First-principles data

## YIrH5 [Immm]
r2SCAN results
colour parameter L*: 65
color coordinate a*: 0.00
color parameter b*: 17
metric chroma C*ab: 17

## Pr4O3Br4 [No. 25]
r2SCAN results
minimum praseodymium–oxygen bond distance d_min: 2.35 Å
minimum praseodymium–bromine bond distance d_min: 3.22 Å

## CaCrNpO6 [C2/c]
r²SCAN shifted to the HSE06 gap results
refractive index n (λ → ∞): 2.18
electronic dielectric constant: 4.77
refractive index n (λ = 589 nm): 2.30
birefringence in the long-wavelength limit: 0.339
birefringence at 589 nm: 0.406
lowest photon energy with direct absorption coefficient α_dir ≥ 1 μm⁻¹: 2.60 eV

## Sc3Cu4Sn2Si2 [No. 71]
r2SCAN results
intraband plasma frequency: 3.08 eV
square root of the mean-square Fermi velocity: 5.73 ×10⁵ m/s
figure of merit ρ0λ: 31.2 ×10⁻¹⁶ Ω m²
lowest Drude plasma frequency: 2.36 eV
largest intraband plasma frequency: 3.48 eV
ρλ along the most favorable axis: 26.1 ×10⁻¹⁶ Ω m²

## LaV2Al20 [No. 227]
r2SCAN results
ΔHf: -0.22 eV atom⁻¹

## KSn(C2O4)F [No. 14]
r²SCAN+rVV10 results
compression modulus: 21 GPa

## La2GeAt2 [No. 164]
r²SCAN+rVV10 results
ab-plane effective electron mass: 0.31 m_e
electron effective mass me* along the c direction: 1.4 m_e

## RbLuP2O7 [No. 14]
HSE06 results
calculated energy gap: 6.89 eV